Computed values

Mg2CdZnO4 [Pm] (+1.12% shear strain between [001] and [010]) was studied in AM05 (remark: doubtful), where its hole effective mass (harmonic mean over directions) equals 0.729 m_e.
copper nickel oxide (Cu$_{2}$NiO$_{3}$) [P4$_{2}$/mmc] was studied in MS2 (remark: doubtful: it includes the strain energy of another functional's geometry), where its formation enthalpy equals -0.8 eV atom⁻¹.
Within PBEsol, InBAsP [Pmn21] (-1.6% biaxial strain in the (001) plane) is found to have an E(ε) − E(0) of 4.932 meV/atom and a mean in-plane normal stress in the tension-positive convention of -2.644 GPa.
Within rev-vdW-DF2, magnesium lead oxide (MgPbO$_{2}$) [P4mm] (remark: doubtful) is found to have a lattice parameter c of 4.393 Å.